| Formula | Symmetry | Case | Functional | Remark | Result |
|---|---|---|---|---|---|
| CaZn2Sn | Fm-3m, No. 225 | - | LDA | - | calculated band gap E_g 0.00 eV |
| FePt2Ni | P4/mmm | - | r²SCAN | - | volume 13.5 Å³/atom |
| Ba3Y | P-6m2, No. 187 | - | SevenNet-0 (machine-learned potential) | - | volume 52.1 Å³/atom |
| AsSCl | P2_1/m, No. 11 | - | vdW-DF3-opt1 | doubtful | electron band mass 0.54 m_0 |
| Li2BaHfO4 | I-42m, No. 121 | - | MACE-MPA-0 (machine-learned potential) | - | formation energy from the elements -2.82 eV/atom |
| HfV3N4 | I4/mmm, No. 139 | - | BEEF-vdW | - | volume 9.6 Å³/atom |
| MAX-phase Ta2GaC | - | under uniaxial strain of -1.2% in the [1-100] direction | GGA-PBEsol | without LO-TO splitting | ω_max(Γ) 697 1/cm |
| K2S | Pnma, No. 62 | - | GGA-PBEsol | - | total (electronic + ionic) dielectric constant 9.3 |